Computed values

[HSE06] Pt₂YSc [P4/mmm, no. 123]: bulk modulus = 130 GPa
[PBEsol] CaLa3Al8 [P3m1]: bulk modulus = 67 GPa
[PBEsol] TiCrSi₂C₄ [P3m1, no. 156]: bulk modulus = 197 GPa
[vdW-DF3-opt2] Ni₂BaSi₂N [I4/mmm, no. 139]: bulk modulus = 123 GPa
[HSE06] AgLaAs [P6₃/mmc, no. 194]: bulk modulus = 78 GPa
[PET-MAD-S 1.6 (machine-learned potential)] Cd₃Be₂SeS₄ [Cm, no. 8]: bulk modulus = 67 GPa
[PBEsol] V₇Ge [Pm3̄, no. 200]: bulk modulus = 198 GPa
[MACE-MPA-0 (machine-learned potential)] GaZn₂AgBa [Imm2, no. 44]: bulk modulus = 37 GPa
[PBEsol] ordered BeSiP₁.₅As₀.₅ [C2, no. 5]: bulk modulus = 94 GPa
[PET-OMAD-S (machine-learned potential)] ordered Hg₀.₂Zn₀.₈Se₀.₂Te₀.₈ [Cm, no. 8]: bulk modulus = 48 GPa
[HSE06] Al₃ZnTi₂ [P6₃/mmc, no. 194]: bulk modulus = 120 GPa
[PBEsol] Cd4HgZnTe6 [P3m1]: bulk modulus = 42 GPa